{"formula": "P substituting for Al at the Σ3 (112)[1-10] symmetric tilt grain boundary in CsCl-type RuAl", "case": "one solute atom per 0.87 nm²", "xc": "DFT (PBEsol)", "remark": "not checked against measurements", "energy of the solute at its most stable segregation site minus that on a substitutional site in bulk RuAl [eV]": 0.06}